## the gas-phase dissociative electron attachment e⁻ + ZnMe(vinyl) → ZnMe + C2H3⁻
r2SCAN-D4//ωB97X-D3(BJ) results
remark: not checked against measurements
0 K thermochemical limit for the reaction: 2.78 eV

## F-atom loss on electron ionization of gaseous WFCl3 (products: WCl3⁺ + F + 2 e⁻)
CCSD(T)//ωB97X-D3(BJ) results
remark: not checked against measurements; a ground state's spin is unsure
0 K thermochemical limit for the reaction: 13.26 eV